DFT results

[DFT (r2SCAN)] cubic langbeinite Rb₂Cd₂(SO₄)₃ (remark: without LO-TO splitting): top optical phonon = 1209 cm⁻¹
[DFT (r2SCAN)] orthorhombic Ba₂ZrO₄ (space group #55) (remark: has imaginary modes; without LO-TO splitting): top optical phonon = 612 cm⁻¹
[DFT (r2SCAN)] orthorhombic VRh (space group #65) (remark: without LO-TO splitting): top optical phonon = 281 cm⁻¹
[r2SCAN+rVV10] monoclinic C₄H₈CuN₂O₆ (space group #14) (remark: without LO-TO splitting): top optical phonon = 3441 cm⁻¹
[r2SCAN+rVV10] hexagonal WMoSe₄ (space group #187) (remark: without LO-TO splitting): top optical phonon = 354 cm⁻¹
[r2SCAN+rVV10] orthorhombic RbMgAuSe₂ (space group #67) (remark: without LO-TO splitting): top optical phonon = 340 cm⁻¹
[DFT (r2SCAN)] BaHfN2 (space group I-42d) (remark: has imaginary modes; without LO-TO splitting): top optical phonon = 818 cm⁻¹
[r2SCAN+rVV10] orthorhombic ScAlSe₃ (space group #62) (remark: without LO-TO splitting): top optical phonon = 412 cm⁻¹
[DFT (r2SCAN)] cubic BaLaMgTaO₆ (space group #216) (remark: has imaginary modes; without LO-TO splitting): top optical phonon = 823 cm⁻¹
[PBEsol+U] low-temperature tetragonal La₂NiO₄ (remark: without LO-TO splitting): top optical phonon = 682 cm⁻¹
[DFT (r2SCAN)] cubic Y₆Zn₂₃ (space group #225) (remark: without LO-TO splitting): top optical phonon = 229 cm⁻¹
[r2SCAN+U] triclinic Cu₂MnO₅ (space group #2) (remark: without LO-TO splitting): top optical phonon = 886 cm⁻¹
[DFT (r2SCAN)] La6Cu6O17 (space group P312) (remark: without LO-TO splitting): top optical phonon = 675 cm⁻¹
[DFT (r2SCAN)] Sr3MgPtO6 (space group R-3c) (remark: without LO-TO splitting): top optical phonon = 641 cm⁻¹
[DFT (r2SCAN)] KSbO2 (space group C2/c) (remark: without LO-TO splitting): top optical phonon = 613 cm⁻¹
[DFT (r2SCAN)] orthorhombic Er(SeO₃)Cl (space group #62) (remark: without LO-TO splitting): top optical phonon = 880 cm⁻¹